Simulation summary

Within HSE06, Ba₂Sc₂O₅ in P4/mmm is found to have a calculated smallest direct gap of 2.986 eV.
Sr2Sb2O5 in C2/m was studied in HSE06, where its calculated smallest direct gap equals 2.648 eV.
Within N12-SX, CaGeAs₂O₈ in C2/m is found to have a calculated smallest direct gap of 5.086 eV.
Within r2SCAN, Sc₃AlN₄ in Cmmm is found to have a calculated smallest direct gap of 0.665 eV.